Simulation summary

bare bixbyite In2O3(111), surface In atom (bonded to 5 O, and to Cl of the adsorbate; 0.9 Å below the adsorbate-free surface's top heavy atom; one of 2 alike) beside reacted BCl3 (split into BCl2 (on O) and Cl (on In)), coverage 0.56 per nm²; r²SCAN ΔSCF on r²SCAN+rVV10 geometries (remark: its lab check passed, but had no case like this; other products may be lower); In 3d5/2 binding energy shift relative to the substrate peak 0.29 eV; initial-state term of ΔE$_B$(In 3d5/2) relative to the substrate line 0.19 eV; final-state component of the In 3d5/2 CLS (referenced to the substrate line) 0.10 eV